Compound	Symmetry	Theory	Energy of mixing from AgInS2 and AgInSe2 in the Pmn21 structure [meV/atom]
monoclinic Ag2In2SeS3	Pm, no. 6	HISS	-0.026